Simulation summary

[hybrid DFT (HSE06)] Ge3Si2C (space group Cm): near-Fermi-level density of states (DOS, window half-width ≈ 0.4 eV) = 0.035 states/eV per atom
[DFT-PBEsol] GeHf3 (space group P1), gallium replacing germanium, 1 of 8 replaced: near-Fermi-level density of states (DOS, window half-width ≈ 0.4 eV) = 0.888 states/eV per atom
[DFT-PBEsol] ordered W0.5Mo0.5 (space group R3): near-Fermi-level density of states (DOS, window half-width ≈ 0.4 eV) = 0.549 states/eV per atom
[DFT (LDA)] Ti3MoN4 (space group C2/m): near-Fermi-level density of states (DOS, window half-width ≈ 0.4 eV) = 0.493 states/eV per atom
[DFT (LDA)] STi (space group P-6m2), nitrogen replacing sulfur, 1 of 18 replaced (remark: doubtful: it includes the strain energy of another functional's geometry): substitutional energy = 1.1 eV
[DFT-PBEsol] AgCo4Ta (space group F-43m), neutral cobalt vacancy, 24-atom simulation cell: near-Fermi-level density of states (DOS, window half-width ≈ 0.4 eV) = 1.218 states/eV per atom, spin polarization near E_F = -45.88 %, net spin magnetization integrated over the cell = 13.2 μ_B, highest spin moment of any atom = 1.059 μ_B
[r²SCAN+SOC] Mo2RhTa3(010) slab (space group Cmmm), d_slab = 13.4 Å (remark: doubtful: it includes the strain energy of another functional's geometry): γ_surf = 3.4 J/m^2
[DFT (r2SCAN)] Cs2GeI4 (space group I4/mmm), neutral germanium on the iodine site (next to 2 Ge), 35-atom simulation cell: average displacement of first-nearest-neighbor atoms away from the defect site = -0.381 angstrom, max. displacement of host atoms = 0.676 angstrom
[HISS] CdS2Sn(11-20) slab (space group P63mc), d_slab = 10.2 Å: ionization energy = 5.9 eV
[DFT (LDA)] NbO14TaY6 (space group C2/m), neutral oxygen vacancy (site 2 of 5), 44-atom simulation cell: calculated maximum bandgap in the neighbourhood of the Fermi energy = 2.192 eV, calculated highest occupied to lowest unoccupied eigenvalue gap = 0.943 eV
[hybrid DFT (HSE06)] LaZnPO (space group P4/nmm), (100) surface, 12.0 Å film: ionization energy = 4.2 eV
[DFT (LDA)] F3HMgRb2(100) slab (space group Immm), d_slab = 4.0 Å: ionization energy = 4.6 eV
[r²SCAN+D3(BJ)] HfZrTaSe6 (space group P3m1), Cl substituting for Se (site 2 of 6), 1 in 24: substitutional energy = -0.4 eV
[MACE-MPA-0 (machine-learned potential)] BiLa3O3 (space group C2/m): enthalpy of formation = -2.9 eV/atom
[rMS-RPBEl] MgLa2FeSe6 (space group R-3): near-Fermi-level density of states (DOS, window half-width ≈ 0.4 eV) = 0.509 states/eV per atom, spin polarization near E_F = -61.57 %, highest spin moment of any atom = 1.246 μ_B
[DFT (r2SCAN)] Mg2GeO4 (space group Fddd): calculated maximum bandgap in the neighbourhood of the Fermi energy = 3.953 eV, calculated highest occupied to lowest unoccupied eigenvalue gap = 3.953 eV [lab value: Mg2GeO4 (spinel, Fd-3m): optical gap 5.1 eV (film, spectroscopic ellipsometry)]
[DFT-PBEsol] Po3Ra (space group P4/mbm): calculated maximum bandgap in the neighbourhood of the Fermi energy = 0.555 eV, calculated highest occupied to lowest unoccupied eigenvalue gap = 0.555 eV
[TM] β-Zn2V2O7 (space group C2/m), Co substituting for V, 16.7% Co: net spin magnetization integrated over the cell = 2 μ_B, highest spin moment of any atom = 1.446 μ_B
[DFT (r2SCAN)] CaAu8Al4 (space group C2/m), neutral Al vacancy, 26-atom cell: average displacement of first-nearest-neighbor atoms away from the defect site = -0.037 angstrom, max. displacement of host atoms = 0.168 angstrom
[hybrid DFT (HSE06)] In3La3O12Sc2 (space group R3): mean atomic volume = 15 Å^3/atom
[r²SCAN+D3(BJ)] NbPd2Zr3(110) slab (space group P4/mmm), d_slab = 9.5 Å: near-Fermi-level density of states (DOS, window half-width ≈ 0.2 eV) = 1.182 states/eV per atom
[SOGGA11] Al4SbP3 (space group P-43m): G_VRH = 34.43 GPa, E_Hill = 90.04 GPa, AlP–AlSb mixing energy (F-43m endmembers as reference) = 60.01 meV per atom, Voigt-Reuss-Hill Poisson ratio ν_VRH = 0.308, calculated Vickers hardness (empirical relation) = 5.199 GPa, aggregate compressional wave velocity V_P = 6.438 km s⁻¹
[r²SCAN+SOC] B2 RuV, lutetium replacing vanadium, 1 of 16 replaced (remark: doubtful): near-Fermi-level density of states (DOS, window half-width ≈ 0.4 eV) = 1.368 states/eV per atom
[HSEsol] Ru5Sc6Sn (space group Immm): near-Fermi-level density of states (DOS, window half-width ≈ 0.4 eV) = 0.301 states/eV per atom